DFT results

MACE-MPA-0 (machine-learned potential) run on Ni₃Ag₃Sb₂ (P4mm, #99) (remark: without LO-TO splitting) finished: highest optical phonon frequency at Γ = 180 cm⁻¹
PBE+D3(BJ) run on WSTe (R3m, #160) (remark: without LO-TO splitting) finished: highest optical phonon frequency at Γ = 393 cm⁻¹
PET-OMat-S+D3(BJ) (machine-learned potential) run on HgMg₃S₃Se (P3m1, #156) (remark: without LO-TO splitting) finished: highest optical phonon frequency at Γ = 376 cm⁻¹
PET-OMat-S (machine-learned potential) run on In₄Al₂As₃Sb₃ (Cm, #8) (remark: without LO-TO splitting) finished: highest optical phonon frequency at Γ = 311 cm⁻¹
r2SCAN run on Ag₂SeBr₆ (Fm3̄m, #225) (remark: without LO-TO splitting) finished: highest optical phonon frequency at Γ = 227 cm⁻¹
SevenNet-l3i5 (machine-learned potential) run on RuNiSi₄ (R3̄m, #166) (remark: without LO-TO splitting) finished: highest optical phonon frequency at Γ = 307 cm⁻¹
rigid-ion Morse (force field) run on Zn₄SnSiO₈ (I4̄, #82), (110) biaxial strain, ε = -1.5% (remark: without LO-TO splitting) finished: highest optical phonon frequency at Γ = 858 cm⁻¹
PBE run on GaAlN₂ (P3m1, #156) (remark: without LO-TO splitting) finished: highest optical phonon frequency at Γ = 698 cm⁻¹